Computed values

formula, case, functional, remark, (+2/+1) charge transition level above the VBM of amorphous In₂O₃ [eV]
an O vacancy near the interface of amorphous HfO2 on amorphous In2O3, "3.7 Å into the amorphous In2O3 from interface 1, at a site bonded to 3 In", HISS, one site in one model; one charge is only metastable; the glass itself may hold the carrier; a lower structure may be missing; the same calculation in HSE06 missed its lab check, 3.01